Q: What does DFT-r2SCAN give for an O atom (bonded to 2 In and 2 Zn; 3.66 Å from the defect) at interstitial H (charge +1; as a hydroxyl; nearest metals Zn at 2.4 Å, Zn at 2.5 Å, Zn at 2.6 Å, In at 2.7 Å and Zn at 2.9 Å) in InGaZnO$_4$ in the amorphous phase (remark: not checked against measurements; a learned potential made the glass; includes a lasting rearrangement of the glass; without the cell's charged background, about 0.2 eV higher per unit of positive charge; with the core hole its sign may differ)?
A: The initial-state O 1s binding-energy shift (relative to its element's mean in the defect-free film) is 0.15 eV and the initial-state O 1s binding-energy shift (relative to the same atom without the defect) is -0.07 eV.

Task: estimate the ωB97M-V//r²SCAN+rVV10 result for the reaction OH* + OctSH → C8H17S* + H2O (OctSH = 1-octanethiol) on methylated amorphous SiO2 (a model of SiOCH), with 2.8 Si-CH3 and 1.4 OH per nm² (2.90 nm² cell) (remark: not checked against measurements; one patch of a glass that a learned potential made; the slab may have a lower form).
Answer: reaction energy (from the separated reactants to the adsorbed products) -0.13 eV, reaction energy (from the separated reactants to the separated products) 0.02 eV and desorption energy of the gaseous product 0.15 eV

Q: What does rev-vdW-DF2 give for MoI adsorbed on Mo(110) precovered with 14.3 Si per nm² (1.12 nm² cell) (remark: the surface itself rearranges; an adsorbed state may be short-lived)?
A: The shortest bond from adsorbate Mo to surface Si is 2.46 Å, the shortest bond from adsorbate Mo to surface Mo is 2.73 Å and the Mo-I bond length within the adsorbate is 2.71 Å.

Task: estimate the HSE06 at r²SCAN's lattice result for a complex of a substitutional B dopant and H in an interstitial position in diamond cubic silicon (charge 0, C3v symmetry, local vibrational mode: the 2nd highest of 3, 2-fold degenerate).
Answer: harmonic wavenumber (64-site cell, one k-point) 673 cm-1

Task: estimate the RPBE//rev-vdW-DF2 result for CH$_2$NHC on Ru(10-11) (remark: the same calculation in rev-vdW-DF2 missed its lab check).
Answer: formation energy (against CH4(g), NH3(g) and H2(g)) 2.87 eV

Task: estimate the DFT-r2SCAN result for the inclusion of four hexagonally stacked layers on (111) in AlAs (F-43m) (both faces together, repeated every 53 Å) (remark: not checked against measurements).
Answer: calculated band gap without the fault 1.812 eV

Task: estimate the RPBE//r²SCAN+rVV10 result for the reaction Hf* + 4 Cl* + 2 PMe3(g) → Hf vacancy + HfCl4(PMe3)2(g) at a top Hf atom (originally bonded to 4 O and 3 Cl) on chlorinated (-111)-oriented slab of monoclinic HfO$_2$ with 9.2 × 10¹⁴ chlorine atoms per cm² (lateral cell area of 1.31 nm²) (remark: not checked against measurements; includes the strain of a crowded layer; may include a rearrangement of the surface).
Answer: overall reaction energy per atom removed -3.27 eV

Task: estimate the ωB97M-V without VV10//ωB97X-D3(BJ) result for gaseous SiFCl2Br (name: bromodichlorofluorosilane).
Answer: dipole moment 0.62 D and mean static electronic polarizability 10.5 Å³

Task: estimate the r²SCAN + a Boltzmann size-effect model result for NiAs-type nickel antimonide (orientation-averaged, single crystal, diffuse surface scattering (p = 0)) (remark: not checked against measurements; its bulk resistivity comes from a calculation that missed its lab check).
Answer: square-wire resistivity at 295 K (5 nm wide) 28.4 μΩ cm, square-wire resistivity at 295 K (10 nm wide) 18.2 μΩ cm, square-wire resistivity at 295 K (20 nm wide) 13.1 μΩ cm and square-wire resistivity at 295 K (50 nm wide) 10.1 μΩ cm

Task: estimate the ωB97M-V//ωB97X-D3(BJ) result for gaseous MoCl3(NCMe)2 (name: bis(acetonitrile)trichloromolybdenum).
Answer: ground-state spin multiplicity 4

Task: estimate the HSE06 on r²SCAN geometries result for an O atom (bonded to 4 Zn; 3.25 Å from the defect) at interstitial H (charge +1; as a hydroxyl; nearest metals Zn at 2.3 Å, Zn at 2.4 Å, Zn at 2.5 Å, Zn at 2.7 Å and Zn at 3.0 Å) in a-GaZnO (Ga:Zn = 1:5) (remark: such values missed their lab check; a learned potential made the glass; the sign means little, as η is near 1).
Answer: quadrupole coupling C_Q of ¹⁷O 1.62 MHz

Task: estimate the scalar-relativistic r²SCAN result for the Ir + Pt system (two neutral atoms in free space) (lowest-energy spin-unrestricted solution found).
Answer: net number of unpaired spins (0.45 Å apart) 1, net number of unpaired spins (0.5 Å apart) 1, net number of unpaired spins (0.6 Å apart) 1, net number of unpaired spins (0.8 Å apart) 3, net number of unpaired spins (0.9 Å apart) 3 and net number of unpaired spins (1 Å apart) 3